crystal	symmetry	method	result
monoclinic PuAgRbTeSe₂	No. 11	r2SCAN+rVV10	size of the spin moment per plutonium atom with spin-orbit interaction included 4.17 μB; net spin moment with SOC 4.04 μB per formula unit
rhombohedral Np₃Tl₂KS₈	No. 160	r2SCAN+rVV10	size of the spin moment per neptunium atom with spin-orbit interaction included 2.66 μB; net spin moment with SOC 7.63 μB per formula unit